Computed values

When ZrBr4 (zirconium tetrabromide) (space group P21/c, monoclinic) is calculated with r2SCAN+rVV10, the magnetic moment is 0.00 μB per atom.

When CsVF6 (space group R-3) is calculated with r²SCAN, the highest vibration at Γ, without the longitudinal shift is 666 cm⁻¹, the strongest Raman line between 120 and 400 cm⁻¹ is 326 cm⁻¹, the scattering efficiency of the strongest Raman line between 120 and 400 cm⁻¹ is 51.6 10⁻⁹ per cm and steradian, the scattering efficiency of all the Raman lines between 120 and 400 cm⁻¹, longitudinal ones aside is 82.0 10⁻⁹ per cm and steradian and the share of the strongest Raman line between 120 and 400 cm⁻¹ in the spectrum's area is 21 %.

We ran HSE06 on Zr2PbBaO6 (space group Amm2, orthorhombic) and found that its electronic permittivity is 4.67, its lowest optical vibration at Γ is -35 cm⁻¹ and its highest vibration at Γ, with the longitudinal shift is 726 cm⁻¹.

We ran derived from perturbation theory for the dielectric response (r2SCAN) on BiPb2TlTe4 (space group Cmmm, orthorhombic) and found that its largest principal refractive index is 4.95 and its mean Born charge of Tl is 3.01 e.

When AlRbSi2O6 (space group C2221, orthorhombic) is calculated with r²SCAN, the energy above competing phases is 15 meV/atom.

When Tc2MoSi (space group Fm-3m, cubic) is calculated with LDA, the depth of absorption at 30.4 nm by TDDFT is 9.6 nm, the depth of absorption at 58.4 nm by TDDFT is 6.1 nm, the reflectance at 30.4 nm by TDDFT is 1.53 % and the reflectance at 58.4 nm by TDDFT is 29.2 %.

We ran derived from r2SCAN and from harmonic phonons (PBEsol) on Ni2MnO4 (space group Cmmm) and found that its harmonic heat capacity per volume at 298 K by PBEsol is 3.22 MJ/(m³·K).

When Sr2TiGeO6 (space group Fm-3m) is calculated with an independent-particle absorption spectrum (r2SCAN, shifted to G0W0's gap), the photon energy at which absorption reaches 1 per μm is 4.96 eV, the birefringence at 230 nm is 0.000, the refractive index at 230 nm is 2.87 and the computed height of the onset of absorption above the band gap is 0.12 eV.

When Ta2SnO6 (space group P-31m, trigonal) is calculated with HSE06, the formation energy is -2.51 eV per atom.

We ran r²SCAN on SnAl2GaLa2 (space group Imm2, orthorhombic) and found that its density is 5.59 g/cm³, its energy above competing phases is -17 meV/atom, its cohesive energy is 4.24 eV/atom and its states at Fermi level is 0.33 per eV per atom.

We ran r²SCAN on Hf3TiO8 (space group I-42m) and found that its electronic permittivity is 5.00, its lowest optical vibration at Γ is 64 cm⁻¹, its highest vibration at Γ, with the longitudinal shift is 792 cm⁻¹ and its mean frequency of the polar vibrations is 102 cm⁻¹.

We ran rev-vdW-DF2 on SnCl2F2 (tin dichloride difluoride) (space group Immm, orthorhombic) and found that its volume is 24.1 Å³ per atom.

We ran HSE06 on 3R-molybdenum disulfide (space group R3m, rhombohedral) and found that its computed least direct gap is 2.14 eV.

When NaMgPO4 (sodium magnesium phosphate) (space group Pnma, orthorhombic) is calculated with r2SCAN+rVV10, the density is 3.08 g/cm³, the energy above competing phases is -22 meV/atom and the cohesive energy is 5.30 eV/atom.

We ran r2SCAN+rVV10 on Hg9O (space group R-3m) and found that its formation energy is -0.05 eV per atom.

When Pb3Zr5O (space group P63/mcm, hexagonal) is calculated with phonons alone in r2SCAN, at 300 K, the mean free path of electrons at 300 K is 2.6 nm.